{"formula": "aqueous [MoO(C6H4O2)(OH)(H2O)]", "case": "distorted trigonal bipyramidal, doublet, ligand bound by 2 phenolic O; ligand, in any protonation state: catecholate", "xc": "ωB97M-V/SMD//B3LYP-D4 with no outer waters", "lowest Wiberg bond order from Mo to the ligand's phenolic O": 0.64, "highest Wiberg bond order from Mo to the ligand's phenolic O": 0.68, "Wiberg bond order from Mo to oxo": 1.83, "Wiberg bond order from Mo to hydroxide": 0.75, "Wiberg bond order from Mo to water": 0.34}